Computed values

* monoclinic HfO2(001) on amorphous SiO2, Hf atom (bonded to 6 O at 2.04 to 2.37 Å; 2.1 Å from the defect's centre; 1.5 Å into the monoclinic HfO2 from the interface) at an O vacancy (charge -2; 3.4 Å into the monoclinic HfO2 from the interface) in a stack: HSE06 ΔSCF (remark: atoms' shifts narrowly missed their lab check; one small model of the interface; the frozen core made Hf's shifts 21% too large in test molecules) Hf 4f core-level shift relative to the mean binding energy inside the defect-free monoclinic HfO2 -2.22 eV